NbSiC2 [R3m] was studied in DFT (PBE), where its density of states within about 0.2 eV of the Fermi level equals 0.471 states/eV per atom and its mean Fermi velocity equals 3.290 10⁵ m/s. Within RPBE, ZrTiSi2 [Pmmn] is found to have a density of states within about 0.2 eV of the Fermi level of 0.446 states/eV per atom. Au2Bi [#194] was studied in DFT (PBE), where its density of states within about 0.2 eV of the Fermi level equals 0.377 states/eV per atom. Y2Cr2O3S3 [#115] was studied in DFT (PBE), where its density of states within about 0.2 eV of the Fermi level equals 0.351 states/eV per atom, its spin polarisation near the Fermi level equals 93.56 % and its largest spin moment on one atom equals 2.159 μB. VWO5 [I4mm] (on the lattice of GeWO5) was studied in DFT (r2SCAN), where its density of states within about 0.2 eV of the Fermi level equals 0.303 states/eV per atom. LiYAgP2 [Pmmm] (+1% uniaxial strain along [010]) was studied in optB88-vdW, where its density of states within about 0.2 eV of the Fermi level equals 0.361 states/eV per atom. Within DFT (r2SCAN), PtNi2 [#11] (spins ferromagnetic) is found to have a density of states within about 0.2 eV of the Fermi level of 0.853 states/eV per atom, a spin polarisation near the Fermi level of -64.26 % and a largest spin moment on one atom of 0.933 μB. ordered Ta0.75Nb0.25C [#12] (-0.5% uniaxial strain along [001]) was studied in DFT (PBEsol), where its density of states within about 0.2 eV of the Fermi level equals 0.332 states/eV per atom. CoIr [R-3m] (on the lattice of CoFe) was studied in DFT-LDA, where its density of states within about 0.2 eV of the Fermi level equals 1.214 states/eV per atom, its mean Fermi velocity equals 4.442 10⁵ m/s, its spin polarisation near the Fermi level equals 11.55 % and its largest spin moment on one atom equals 0.699 μB. HfZr [P-6m2] (+1.5% biaxial strain in the (0001) plane) was studied in DFT (r2SCAN), where its density of states within about 0.2 eV of the Fermi level equals 0.743 states/eV per atom, its energy relative to the unstrained cell equals 6.199 meV/atom and its mean in-plane stress, positive in tension equals 2.894 GPa. SiC [#8] was studied in DFT (r2SCAN), where its density of states within about 0.2 eV of the Fermi level equals 0.155 states/eV per atom. In2Sb2SeTe5 [#8] (on the lattice of Bi2Sb2SeTe5) was studied in DFT-LDA, where its density of states within about 0.2 eV of the Fermi level equals 0.260 states/eV per atom. Ga4As3Bi [Pmm2] (at 2 GPa) was studied in DFT-LDA, where its density of states within about 0.2 eV of the Fermi level equals 0.018 states/eV per atom. Within DFT-LDA, ZrTiGeSi3 [#5] (+1% biaxial strain in the (001) plane) is found to have a density of states within about 0.2 eV of the Fermi level of 0.348 states/eV per atom, an energy relative to the unstrained cell of 2.623 meV/atom and a mean in-plane stress, positive in tension of 3.087 GPa. MnNiCoPd [#99] was studied in WC, where its density of states within about 0.2 eV of the Fermi level equals 0.950 states/eV per atom, its mean Fermi velocity equals 2.600 10⁵ m/s, its spin polarisation near the Fermi level equals -64.28 % and its largest spin moment on one atom equals 3.415 μB. Within DFT (PBE), BaMnPbBi [#44] (+1.2% uniaxial strain along [001]) is found to have a density of states within about 0.2 eV of the Fermi level of 0.623 states/eV per atom, a spin polarisation near the Fermi level of -0.94 %, a largest spin moment on one atom of 3.832 μB, an energy relative to the unstrained cell of 0.189 meV/atom and a uniaxial stress, positive in tension of 0.212 GPa.